Simulation summary

DFT (PBEsol) gives Pd5In (space group Pmm2) a density of 11.54 g/cm³, a mean distance to the nearest neighbour of 2.719 Å, a lattice constant a of 2.952 Å, a lattice constant b of 4.427 Å, a lattice constant c of 14.25 Å and a mean distance from the Pd site to its 12 nearest neighbours of 2.792 Å.

DFT (LDA) gives sodalite-type MgO a density of 2.375 g/cm³, a mean distance to the nearest neighbour of 1.955 Å, a lattice constant a of 5.530 Å and a shortest distance from Mg to another atom of 1.955 Å. In the lab, MgO (Fm-3m) shows a density of 3.5 g/cm³ (theoretical density).

DFT (PBEsol) gives cubic AlVRe₂ (space group F4̄3m) (+3% uniaxial strain along [001]) a density of 13.28 g/cm³, a mean distance to the nearest neighbour of 2.635 Å, a shortest distance from Al to its first shell of neighbours of 2.635 Å, a longest distance from Al to its first shell of neighbours of 2.635 Å and a mean transverse strain of -1.252 %.

DFT (PBEsol) predicts that rhombohedral Co₃RuSi₄ (space group R3) has a density of 7.212 g/cm³, a mean distance to the nearest neighbour of 2.305 Å, a lattice constant a of 6.319 Å, a lattice constant c of 7.796 Å and a mean distance from the Ru site to its 13 nearest neighbours of 2.586 Å.

DFT (PBEsol) predicts that cubic Cu₂CdPb (space group Fm3̄m) has a density of 10.48 g/cm³, a mean distance to the nearest neighbour of 2.843 Å, a lattice constant a of 6.565 Å and a mean distance from the Cu site to its 8 nearest neighbours of 2.843 Å.

DFT (PBEsol) gives orthorhombic HfCoSi₂ (space group Pmmm) a density of 8.939 g/cm³, a mean distance to the nearest neighbour of 2.663 Å, a lattice constant a of 3.741 Å, a lattice constant b of 3.791 Å, a lattice constant c of 3.845 Å and a mean distance from the Co site to its 12 nearest neighbours of 2.682 Å.

DFT (PBEsol) gives tetragonal Mn₅Co₄Pd (space group P4/mmm) a density of 8.706 g/cm³, a mean distance to the nearest neighbour of 2.465 Å, a lattice constant a of 2.849 Å, a lattice constant c of 14.50 Å and a mean distance from the Pd site to its 8 nearest neighbours of 2.629 Å.

DFT (PBEsol) predicts that tetragonal Ca₂ZrTiO₆ (space group P4mm) has a density of 4.084 g/cm³, a mean distance to the nearest neighbour of 2.023 Å, a lattice constant a of 3.899 Å, a lattice constant c of 8.432 Å and a mean distance from the Ca site to its first shell of neighbours of 2.721 Å.

DFT (PBE) gives trigonal VNbN₂ (space group P3m1) a density of 5.959 g/cm³, a mean distance to the nearest neighbour of 1.913 Å, a lattice constant a of 3.109 Å, a lattice constant c of 5.721 Å and a mean distance from the V site to its 4 nearest neighbours of 1.924 Å.

DFT (PBEsol) gives SrAl2TiO6 (space group P4/mmm) a density of 4.832 g/cm³, a mean distance to the nearest neighbour of 1.961 Å, a lattice constant a of 3.662 Å, a lattice constant c of 7.314 Å and a mean distance from the Ti site to its 12 nearest neighbours of 2.472 Å.

DFT (PBEsol) predicts that tetragonal MnFePb₄ (space group I422) has a density of 11.93 g/cm³, a mean distance to the nearest neighbour of 2.862 Å, a lattice constant a of 6.909 Å, a lattice constant c of 5.480 Å and a mean distance from the Pb site to its 15 nearest neighbours of 3.344 Å.

DFT (PBE) gives tetragonal ordered Al₀.₅In₀.₅N (space group P4/nmm) a density of 6.420 g/cm³, a mean distance to the nearest neighbour of 2.050 Å, a lattice constant a of 3.153 Å, a lattice constant c of 8.837 Å and a mean distance from the Al site to its 6 nearest neighbours of 2.160 Å.